We ran HSE06 on BaAl2TiO6 (R-3, No. 148) and found that its mean atomic volume is 13 Å^3/atom. When FeRh7 (I4/mmm) is calculated with LDA, the magnetic moment is 0.3 μB/atom. When Ta2Ge (I4/mmm) (on the lattice of Ta2Sn) is calculated with PBEsol, the C13 is 62.88 GPa, the C33 is 246.3 GPa, the C44 is 56.98 GPa, the Poisson's ratio (Hill) is 0.263, the aggregate compressional wave velocity V_P is 4.014 km/s and the aggregate shear-wave velocity V_S is 2.277 km/s. We ran SevenNet-0 (machine-learned potential) on Sr3HfTiO7 (I4mm, No. 107) (+0.75% equibiaxial strain in (110)) and found that its elastic strain energy is 1.220 meV per atom and its average in-plane normal stress (+ tensile, − compressive) is 1.820 GPa. We ran PET-MAD-S 1.6 (machine-learned potential) on CsBrF2 (P63/mmc) and found that its formation energy is -2.0 eV/atom. When 4Hc-tantalum diselenide (applied [11-20]–[0001] shear of +6.75%) is calculated with r2SCAN+D3(BJ), the average distance from each atom to its closest neighbor is 2.592 angstrom, the d_min(Se–first shell) is 2.591 angstrom and the longest Se bond length in the first coordination shell is 2.595 angstrom. We ran vdW-DF3-opt1 on InBi2Se4 (R-3m) and found that its formation energy is -0.4 eV/atom. When MnPd2In (Fm-3m, No. 225) (+3% (001) biaxial strain, out-of-plane dimension fixed) is calculated with r2SCAN, the average in-plane normal stress (+ tensile, − compressive) is 7.134 GPa.